Simulation summary

[GW (G0W0 from HSE06)] MgLa2GeO6 in R-3, pressurized to 5 GPa: computed electronic band gap = 6.82 eV